formula; symmetry; case; theory; mean NN distance [angstrom]; vertical distance between the film's topmost and bottommost nuclei [angstrom]; minimum interatomic distance [angstrom]
(100)-oriented PdNiSi2 surface; Pmn2_1; thickness t = 10.1 Å; DFT-PBE; 2.317; 8.435; 2.219